Computed values

Crystal; Space group; Method; Calculated minimum vertical gap between the valence and conduction bands [eV]; Calculated SOC-corrected band gap [eV]; Calculated density [g cm⁻³]; Decomposition energy (negative if stable) [meV/atom]
ThTe2Br2; C2/m; HSE06+D3; 0.85; 0.55; 6.49; 39